First-principles data

Ru₈Si (No. 139), uniaxial strain ∥ [110]: +2.4% / GFN1-xTB (tight binding) / ΔE vs. the undeformed cell 5.735 meV atom⁻¹ / tension-positive uniaxial stress 4.956 GPa
Ca₂Pd₆Ga (No. 12), uniaxial strain ∥ [100]: +2% / r2SCAN / mean density of states in a window of roughly ±0.2 eV centred on EF 0.315 states/eV per atom / ΔE vs. the undeformed cell 2.246 meV atom⁻¹ / tension-positive uniaxial stress 1.957 GPa
EuI₂ (No. 62) / PBEsol+SOC / calculated band gap 0.43 eV
Mn₃Co₃Ni₂ (No. 71), under biaxial strain of +3% in the (100) plane / HSE06 / magnetization M 2.12 μ_B/atom
Zr₂Ir₃CuSi₄ (No. 115), under biaxial strain of +3% in the (001) plane / HSE06 / volume per atom 15.8 A^3/atom
NbCr3C4 (Pm-3m), -3% biaxial strain in the (001) plane / PET-OMat-S (machine-learned potential) / volume per atom 9.1 A^3/atom
layered perovskite Ca₃Ti₂O₇, under biaxial strain of -0.75% in the (001) plane / PBEsol / volume per atom 11.7 A^3/atom
Ba₂ZnO₃ (No. 164) / LDA (remark: doubtful) / electron effective mass 0.62 mₑ
Mn2Ge (P63/mmc), -1% uniaxial strain along [0001] / PBEsol+DMFT / calculated band gap 0.00 eV
HfSi₃C₄ (No. 215), Imm2 ordered phase, 50% dissimilar pairs / r2SCAN / hole eff. mass (directional harmonic avg.) 0.784 mₑ / median optical transition energy 5.809 eV / configurational energy (Amm2 ordering taken as zero) -1.046 meV atom⁻¹
TaRuCo₂ (No. 123), +2.4% [100] uniaxial strain, lateral dimensions fixed / rSCAN / mean density of states in a window of roughly ±0.2 eV centred on EF 0.988 states/eV per atom / mean Fermi velocity ⟨vF⟩ 3.290 10⁵ m/s
Sr₂Mg₅Si₃ (No. 99) / BEEF-vdW / formation enthalpy -0.26 eV per atom